[r2SCAN meta-GGA] Cs2O (space group P4_2/mnm): density = 4.42 g/cm³, energy above competing phases = 83 meV/atom, cohesive energy = 2.43 eV/atom; vs expt.: Cs2O (CdI2 type): cohesive energy = 173 kcal/mol; Cs2O (R-3m): density = 4.65 g/cm³
[r2SCAN meta-GGA] U2Fe3Co (space group R-3m): density = 13.14 g/cm³, energy above competing phases = 113 meV/atom, cohesive energy = 4.92 eV/atom, states at Fermi level = 1.28 per eV per atom
[r2SCAN meta-GGA] Ti9Ge7 (space group I-42m): density = 6.17 g/cm³, energy above competing phases = 100 meV/atom, cohesive energy = 4.97 eV/atom, states at Fermi level = 0.36 per eV per atom
[r2SCAN meta-GGA] ThScGe2 (space group Pmmn): density = 7.73 g/cm³, energy above competing phases = 146 meV/atom, cohesive energy = 5.19 eV/atom, states at Fermi level = 0.62 per eV per atom
[r²SCAN+rVV10] KSnAsTe (space group P4/mbm): density = 4.78 g/cm³, energy above competing phases = 95 meV/atom, cohesive energy = 2.99 eV/atom
[r2SCAN meta-GGA] CdSiO3 (space group I4_1/a): density = 5.77 g/cm³, energy above competing phases = 77 meV/atom, cohesive energy = 5.14 eV/atom; vs expt.: CdSiO3 (rhombic): density = 4.93 g/cm³
[r2SCAN meta-GGA] perovskite CaRuO3: density = 5.54 g/cm³, energy above competing phases = -30 meV/atom, cohesive energy = 5.46 eV/atom, states at Fermi level = 0.37 per eV per atom
[r²SCAN+rVV10] K4CuIn5Se10 (space group Cc): density = 4.68 g/cm³, energy above competing phases = 40 meV/atom, cohesive energy = 3.36 eV/atom
[r2SCAN meta-GGA] YMg2 (space group Fd-3m): density = 2.92 g/cm³, energy above competing phases = -7 meV/atom, cohesive energy = 2.62 eV/atom, states at Fermi level = 0.96 per eV per atom
[r²SCAN+U] CaFeF5 (space group C2/c): density = 3.13 g/cm³, energy above competing phases = 17 meV/atom; vs expt.: CaFeF5 (P21/c): density = 3.22 g/cm³
[r²SCAN+rVV10] In3Rh4Sb3Te6 (space group R3): density = 7.62 g/cm³, energy above competing phases = 67 meV/atom, cohesive energy = 3.87 eV/atom
[r²SCAN+rVV10] SrLaSe2 (space group P4/mmm): density = 5.51 g/cm³, energy above competing phases = 38 meV/atom, cohesive energy = 5.17 eV/atom, states at Fermi level = 0.36 per eV per atom